* Al2Ga2N2AsSb (Pmm2): WC (remark: doubtful: it includes the strain energy of another functional's geometry) energy of mixing from Al4N2AsSb and Ga4N2AsSb in the Pmm2 structure -53.39 meV/atom